Calculated properties

formula & symmetry & case & method & remark & result \\
\hline
InGaZnO$_4$ (amorphous, quench rate = 3 K/ps) & - & O atom (bonded to 1 In and 2 Ga; 2.63 Å from the defect) at interstitial H (charge -1; as H on metal; nearest metals Zn at 1.6 Å, Zn at 1.7 Å, Ga at 2.7 Å, In at 2.9 Å and In at 3.3 Å) & r²SCAN & not checked against measurements; a learned potential made the glass; usually not the lowest form at this charge; without the cell's charged background, about 0.2 eV higher per unit of positive charge; with the core hole its sign may differ & initial-state O 1s binding energy relative to the average for oxygen in the defect-free film -0.34 eV; initial-state O 1s core-level binding energy shift relative to the same atom in the defect-free structure -0.11 eV \\
amorphous SiO$_2$ surface with an OH density of 4.1 nm⁻² & - & reaction O-[C3H9Si]* + Ru(EtCp)2 → O-Ru(EtCp)* + [C3H9Si]EtCp (Ru(EtCp)2 = bis(ethylcyclopentadienyl)ruthenium) at a full inhibitor layer of (diethylamino)trimethylsilane (bound by SiMe3(NEt2) + H* → SiC3H9* + C4H11N; 2.8 per nm²), less one molecule per cell,, 1.45 nm² cell & rev-vdW-DF2//r2SCAN+rVV10 & not checked against measurements; a higher saddle may lie on the way; from a constrained structure, not a true saddle; one patch of a glass that a learned potential made; the slab has a lower form & TS energy relative to separated reactants 3.20 eV; energy barrier with respect to the adsorbed state 3.95 eV \\
BHOH(ads) → BH(ads) + OH(ads) on Mo(321) & - & - & harmonic transition-state theory on r2SCAN+rVV10//rev-vdW-DF2 & the same calculation in rev-vdW-DF2 missed its lab check on barriers & log10 of the forward rate coefficient in s⁻¹ at 200 °C 8.8; log10 of the forward rate coefficient in s⁻¹ at 300 °C 9.5; log10 of the forward rate coefficient in s⁻¹ at 400 °C 10.0; log10(k$_{rev}$/s⁻¹) at 300 °C, per site at unit coverages 2.9 \\
bare Ru(0001) & - & O atom (in C4CrO4; bonded to C, and to Ru of the surface; O-C 1.21 Å, O-surface Ru 2.24 Å) of reacted Cr(CO)6 (split into C4CrO4 (on Ru) and 2 × CO (on Ru)), coverage 0.99 per nm² & PBEsol ΔSCF on r2SCAN+rVV10 geometries & not checked against measurements; other products may be lower & chemical shift of the oxygen 1s binding energy relative to oxygen bonded to carbon in Cr(CO)$_6$ vapour, corrected by adding the work function of the adsorbate-free surface -3.26 eV \\
diamond cubic Si & Fd-3m & Al on Si's site next to interstitial Co, charge 0, C3v symmetry, atom: the defect's Al, with 4 Si and 1 Co as neighbours & RPBE at r2SCAN's lattice & further local modes may be missing & Einstein frequency along the stiffest axis (all other atoms fixed, 64-site supercell) 427 cm^-1 \\